r2SCAN + spin-orbit coupling predicts that free holes in monoclinic Ba$_2$CaSe$_4$Sr (No. 10) has a thermoelectric power at 300 K and a carrier density of 1e+18 cm⁻³ of 500 μV K⁻¹, a thermoelectric power at 300 K and a carrier density of 1e+19 cm⁻³ of 307 μV K⁻¹, a thermoelectric power at 300 K and a carrier density of 1e+20 cm⁻³ of 140 μV K⁻¹ and a thermoelectric power at 300 K and a carrier density of 1e+21 cm⁻³ of 46 μV K⁻¹.
HSE06 + spin-orbit coupling predicts that holes in BiIrS (P213) has a thermoelectric power at 300 K and a carrier density of 1e+18 cm⁻³ of 522 μV K⁻¹, a thermoelectric power at 300 K and a carrier density of 1e+19 cm⁻³ of 326 μV K⁻¹, a thermoelectric power at 300 K and a carrier density of 1e+20 cm⁻³ of 147 μV K⁻¹ and a thermoelectric power at 300 K and a carrier density of 1e+21 cm⁻³ of 45 μV K⁻¹.
r2SCAN + spin-orbit coupling predicts that electrons in SmAgPb (P63mc) (remark: The undoped crystal's own electrons and holes change the coefficient by 10 μV/K or more up to 10²¹ per cm³ at 300 K, up to 10²¹ at 600 K and up to 10²¹ at 900 K, and the second set's often at heavier doping and lower temperature too. Those values hang on the overlap, and on giving electrons and holes the same relaxation time. r2SCAN can close a real gap. In the DFT code and without spin-orbit coupling, HSE06 gives these bands no gap) has a thermoelectric power at 300 K and a carrier density of 1e+18 cm⁻³ of -19 μV K⁻¹, a thermoelectric power at 300 K and a carrier density of 1e+19 cm⁻³ of -19 μV K⁻¹, a thermoelectric power at 300 K and a carrier density of 1e+20 cm⁻³ of -19 μV K⁻¹ and a thermoelectric power at 300 K and a carrier density of 1e+21 cm⁻³ of -20 μV K⁻¹.
HSE06 + spin-orbit coupling gives free holes in tetragonal Bi$_2$O$_6$W (No. 136) a thermoelectric power at 300 K and a carrier density of 1e+18 cm⁻³ of 454 μV K⁻¹, a thermoelectric power at 300 K and a carrier density of 1e+19 cm⁻³ of 261 μV K⁻¹, a thermoelectric power at 300 K and a carrier density of 1e+20 cm⁻³ of 103 μV K⁻¹ and a thermoelectric power at 300 K and a carrier density of 1e+21 cm⁻³ of 60 μV K⁻¹.
HSE06 + spin-orbit coupling predicts that negative charge carriers (e⁻) in D022 Al$_3$Ta has a thermoelectric power at 300 K and a carrier density of 1e+18 cm⁻³ of -16 μV K⁻¹, a thermoelectric power at 300 K and a carrier density of 1e+19 cm⁻³ of -16 μV K⁻¹, a thermoelectric power at 300 K and a carrier density of 1e+20 cm⁻³ of -18 μV K⁻¹ and a thermoelectric power at 300 K and a carrier density of 1e+21 cm⁻³ of -9 μV K⁻¹.
r2SCAN + spin-orbit coupling predicts that electrons in Sr2CaTeO6 (P21/c) has a thermoelectric power at 300 K and a carrier density of 1e+18 cm⁻³ of -411 μV K⁻¹, a thermoelectric power at 300 K and a carrier density of 1e+19 cm⁻³ of -220 μV K⁻¹, a thermoelectric power at 300 K and a carrier density of 1e+20 cm⁻³ of -73 μV K⁻¹ and a thermoelectric power at 300 K and a carrier density of 1e+21 cm⁻³ of -42 μV K⁻¹.
r2SCAN + spin-orbit coupling predicts that free holes in rhombohedral Cd$_4$HgS$_5$ (No. 160) (remark: The undoped crystal's own electrons and holes change the coefficient by 10 μV/K or more up to 10¹⁸ per cm³ at 900 K, and the second set's often at heavier doping and lower temperature too. Those values hang on the gap, and on giving electrons and holes the same relaxation time. r2SCAN usually makes a gap too narrow. HSE06 gives these bands a gap of 1.54 eV) has a thermoelectric power at 300 K and a carrier density of 1e+18 cm⁻³ of 552 μV K⁻¹, a thermoelectric power at 300 K and a carrier density of 1e+19 cm⁻³ of 354 μV K⁻¹, a thermoelectric power at 300 K and a carrier density of 1e+20 cm⁻³ of 162 μV K⁻¹ and a thermoelectric power at 300 K and a carrier density of 1e+21 cm⁻³ of 41 μV K⁻¹.
r2SCAN + spin-orbit coupling gives negative charge carriers (e⁻) in rhombohedral F$_6$GaNb (No. 148) (remark: The electrons are so heavy that they may hop rather than move in bands, which the calculation assumes) a thermoelectric power at 300 K and a carrier density of 1e+18 cm⁻³ of -782 μV K⁻¹, a thermoelectric power at 300 K and a carrier density of 1e+19 cm⁻³ of -584 μV K⁻¹, a thermoelectric power at 300 K and a carrier density of 1e+20 cm⁻³ of -386 μV K⁻¹ and a thermoelectric power at 300 K and a carrier density of 1e+21 cm⁻³ of -192 μV K⁻¹.
r2SCAN + spin-orbit coupling gives negative charge carriers (e⁻) in tetragonal As$_4$Mg$_2$SiSn (No. 82) a thermoelectric power at 300 K and a carrier density of 1e+18 cm⁻³ of -346 μV K⁻¹, a thermoelectric power at 300 K and a carrier density of 1e+19 cm⁻³ of -200 μV K⁻¹, a thermoelectric power at 300 K and a carrier density of 1e+20 cm⁻³ of -108 μV K⁻¹ and a thermoelectric power at 300 K and a carrier density of 1e+21 cm⁻³ of -46 μV K⁻¹.
r2SCAN + spin-orbit coupling gives negative charge carriers (e⁻) in monoclinic C$_3$Mg$_2$ (No. 12) a thermoelectric power at 300 K and a carrier density of 1e+18 cm⁻³ of -414 μV K⁻¹, a thermoelectric power at 300 K and a carrier density of 1e+19 cm⁻³ of -225 μV K⁻¹, a thermoelectric power at 300 K and a carrier density of 1e+20 cm⁻³ of -104 μV K⁻¹ and a thermoelectric power at 300 K and a carrier density of 1e+21 cm⁻³ of -44 μV K⁻¹.
r2SCAN + spin-orbit coupling predicts that electrons in KZn4P3 (R-3m) (remark: The undoped crystal's own electrons and holes change the coefficient by 10 μV/K or more up to 10¹⁸ per cm³ at 600 K and up to 10¹⁹ at 900 K, and the second set's often at heavier doping and lower temperature too. Those values hang on the gap, and on giving electrons and holes the same relaxation time. r2SCAN usually makes a gap too narrow. HSE06 gives these bands a gap of 1.17 eV) has a thermoelectric power at 300 K and a carrier density of 1e+18 cm⁻³ of -594 μV K⁻¹, a thermoelectric power at 300 K and a carrier density of 1e+19 cm⁻³ of -396 μV K⁻¹, a thermoelectric power at 300 K and a carrier density of 1e+20 cm⁻³ of -203 μV K⁻¹ and a thermoelectric power at 300 K and a carrier density of 1e+21 cm⁻³ of -38 μV K⁻¹.
HSE06 + spin-orbit coupling predicts that holes in wolframite-type MgWO4 (P2/c) has a thermoelectric power at 300 K and a carrier density of 1e+18 cm⁻³ of 741 μV K⁻¹, a thermoelectric power at 300 K and a carrier density of 1e+19 cm⁻³ of 543 μV K⁻¹, a thermoelectric power at 300 K and a carrier density of 1e+20 cm⁻³ of 348 μV K⁻¹ and a thermoelectric power at 300 K and a carrier density of 1e+21 cm⁻³ of 171 μV K⁻¹.
r2SCAN + spin-orbit coupling gives negative charge carriers (e⁻) in monoclinic In$_2$Se$_2$Te (No. 12) (remark: The undoped crystal's own electrons and holes change the coefficient by 10 μV/K or more up to 10¹⁹ per cm³ at 900 K, and the second set's often at heavier doping and lower temperature too. Those values hang on the gap, and on giving electrons and holes the same relaxation time. r2SCAN usually makes a gap too narrow. HSE06 gives these bands a gap of 0.91 eV) a thermoelectric power at 300 K and a carrier density of 1e+18 cm⁻³ of -404 μV K⁻¹, a thermoelectric power at 300 K and a carrier density of 1e+19 cm⁻³ of -226 μV K⁻¹, a thermoelectric power at 300 K and a carrier density of 1e+20 cm⁻³ of -105 μV K⁻¹ and a thermoelectric power at 300 K and a carrier density of 1e+21 cm⁻³ of -41 μV K⁻¹.
HSE06 + spin-orbit coupling predicts that negative charge carriers (e⁻) in monoclinic Ag$_2$O$_4$SiZn (No. 7) has a thermoelectric power at 300 K and a carrier density of 1e+18 cm⁻³ of -365 μV K⁻¹, a thermoelectric power at 300 K and a carrier density of 1e+19 cm⁻³ of -178 μV K⁻¹ and a thermoelectric power at 300 K and a carrier density of 1e+20 cm⁻³ of -52 μV K⁻¹.
HSE06 + spin-orbit coupling predicts that negative charge carriers (e⁻) in rhombohedral Cd$_4$S$_3$Te (No. 160) has a thermoelectric power at 300 K and a carrier density of 1e+18 cm⁻³ of -249 μV K⁻¹, a thermoelectric power at 300 K and a carrier density of 1e+19 cm⁻³ of -93 μV K⁻¹ and a thermoelectric power at 300 K and a carrier density of 1e+20 cm⁻³ of -26 μV K⁻¹.
r2SCAN + spin-orbit coupling gives free holes in cubic Ba$_2$O$_6$SbTl (No. 225) (remark: The undoped crystal's own electrons and holes change the coefficient by 10 μV/K or more up to 10¹⁹ per cm³ at 300 K, up to 10²⁰ at 600 K and up to 10²¹ at 900 K, and the second set's often at heavier doping and lower temperature too. Those values, of which some even have their sign reversed, hang on the gap, and on giving electrons and holes the same relaxation time. r2SCAN usually makes a gap too narrow. HSE06 gives these bands a gap of 1.10 eV) a thermoelectric power at 300 K and a carrier density of 1e+18 cm⁻³ of 118 μV K⁻¹, a thermoelectric power at 300 K and a carrier density of 1e+19 cm⁻³ of 538 μV K⁻¹, a thermoelectric power at 300 K and a carrier density of 1e+20 cm⁻³ of 357 μV K⁻¹ and a thermoelectric power at 300 K and a carrier density of 1e+21 cm⁻³ of 172 μV K⁻¹.
HSE06 + spin-orbit coupling gives free holes in orthorhombic GeOSe$_2$Sr (No. 19) a thermoelectric power at 300 K and a carrier density of 1e+18 cm⁻³ of 501 μV K⁻¹, a thermoelectric power at 300 K and a carrier density of 1e+19 cm⁻³ of 306 μV K⁻¹, a thermoelectric power at 300 K and a carrier density of 1e+20 cm⁻³ of 136 μV K⁻¹ and a thermoelectric power at 300 K and a carrier density of 1e+21 cm⁻³ of 47 μV K⁻¹.
r2SCAN + spin-orbit coupling predicts that free holes in monoclinic O$_3$Rb$_3$Tl (No. 14) (remark: The holes are so heavy that they may hop rather than move in bands, which the calculation assumes) has a thermoelectric power at 300 K and a carrier density of 1e+18 cm⁻³ of 781 μV K⁻¹, a thermoelectric power at 300 K and a carrier density of 1e+19 cm⁻³ of 583 μV K⁻¹, a thermoelectric power at 300 K and a carrier density of 1e+20 cm⁻³ of 384 μV K⁻¹ and a thermoelectric power at 300 K and a carrier density of 1e+21 cm⁻³ of 184 μV K⁻¹.
r2SCAN + spin-orbit coupling gives negative charge carriers (e⁻) in orthorhombic Nb$_2$O$_{10}$TiU (No. 70) (remark: The electrons are so heavy that they may hop rather than move in bands, which the calculation assumes) a thermoelectric power at 300 K and a carrier density of 1e+18 cm⁻³ of -806 μV K⁻¹, a thermoelectric power at 300 K and a carrier density of 1e+19 cm⁻³ of -608 μV K⁻¹, a thermoelectric power at 300 K and a carrier density of 1e+20 cm⁻³ of -409 μV K⁻¹ and a thermoelectric power at 300 K and a carrier density of 1e+21 cm⁻³ of -208 μV K⁻¹.
HSE06 + spin-orbit coupling predicts that free holes in half-Heusler AuScSn has a thermoelectric power at 300 K and a carrier density of 1e+18 cm⁻³ of 140 μV K⁻¹, a thermoelectric power at 300 K and a carrier density of 1e+19 cm⁻³ of 259 μV K⁻¹, a thermoelectric power at 300 K and a carrier density of 1e+20 cm⁻³ of 104 μV K⁻¹ and a thermoelectric power at 300 K and a carrier density of 1e+21 cm⁻³ of 26 μV K⁻¹.
r2SCAN + spin-orbit coupling gives negative charge carriers (e⁻) in trigonal C$_2$Cs$_2$Pd (No. 164) a thermoelectric power at 300 K and a carrier density of 1e+18 cm⁻³ of -504 μV K⁻¹, a thermoelectric power at 300 K and a carrier density of 1e+19 cm⁻³ of -316 μV K⁻¹, a thermoelectric power at 300 K and a carrier density of 1e+20 cm⁻³ of -178 μV K⁻¹ and a thermoelectric power at 300 K and a carrier density of 1e+21 cm⁻³ of -68 μV K⁻¹.
r2SCAN + spin-orbit coupling gives holes in Cu2CdGeTe2S2 (Fmm2) (remark: The undoped crystal's own electrons and holes change the coefficient by 10 μV/K or more up to 10¹⁸ per cm³ at 300 K, up to 10¹⁹ at 600 K and up to 10²⁰ at 900 K, and the second set's often at heavier doping and lower temperature too. Those values, of which some even have their sign reversed, hang on the gap, and on giving electrons and holes the same relaxation time. r2SCAN usually makes a gap too narrow. HSE06 gives these bands a gap of 0.72 eV) a thermoelectric power at 300 K and a carrier density of 1e+18 cm⁻³ of 409 μV K⁻¹, a thermoelectric power at 300 K and a carrier density of 1e+19 cm⁻³ of 270 μV K⁻¹, a thermoelectric power at 300 K and a carrier density of 1e+20 cm⁻³ of 144 μV K⁻¹ and a thermoelectric power at 300 K and a carrier density of 1e+21 cm⁻³ of 70 μV K⁻¹.
r2SCAN + spin-orbit coupling predicts that negative charge carriers (e⁻) in monoclinic BiS$_2$ (No. 12) (remark: The undoped crystal's own electrons and holes change the coefficient by 10 μV/K or more up to 10¹⁸ per cm³ at 900 K, and the second set's often at heavier doping and lower temperature too. Those values hang on the gap, and on giving electrons and holes the same relaxation time. r2SCAN usually makes a gap too narrow. HSE06 gives these bands a gap of 1.47 eV) has a thermoelectric power at 300 K and a carrier density of 1e+18 cm⁻³ of -518 μV K⁻¹, a thermoelectric power at 300 K and a carrier density of 1e+19 cm⁻³ of -322 μV K⁻¹, a thermoelectric power at 300 K and a carrier density of 1e+20 cm⁻³ of -142 μV K⁻¹ and a thermoelectric power at 300 K and a carrier density of 1e+21 cm⁻³ of -27 μV K⁻¹.
r2SCAN + spin-orbit coupling predicts that holes in MoCoB (Pnma) (remark: The undoped crystal's own electrons and holes change the coefficient by 10 μV/K or more up to 10²¹ per cm³ at 300 K, up to 10²¹ at 600 K and up to 10²¹ at 900 K, and the second set's often at heavier doping and lower temperature too. Those values hang on the overlap, and on giving electrons and holes the same relaxation time. r2SCAN can close a real gap. HSE06 gives these bands no gap) has a thermoelectric power at 300 K and a carrier density of 1e+18 cm⁻³ of 7 μV K⁻¹, a thermoelectric power at 300 K and a carrier density of 1e+19 cm⁻³ of 7 μV K⁻¹, a thermoelectric power at 300 K and a carrier density of 1e+20 cm⁻³ of 8 μV K⁻¹ and a thermoelectric power at 300 K and a carrier density of 1e+21 cm⁻³ of 19 μV K⁻¹.